With r²SCAN+rVV10, we obtain for the Au/o-Hf0.5Zr0.5O2/Au stack in short circuit ((001)-oriented Pca2_1 film, (111)-oriented metal) (8 cation planes thick, ordered alloy, fcc Au strained to fit the film, abrupt single-domain model, polarization counted from cubic fluorite, polarized from bottom to top, with one O moved from the film's outermost layer into the electrode at the top interface, one per 79 Å², neutral cell) (remark: not checked against measurements; an electrode reconstructed; the defect may be spread over several sites) an electron donation from the defect to the bottom electrode (BE) atoms by Bader partitioning of 0.02, a Bader electron transfer ΔN (defect → top-electrode atoms) of 0.06, a Bader charge, displaced O atom of -0.87 e and a d_pen of the moved O past the electrode's first metal plane of 1.63 Å.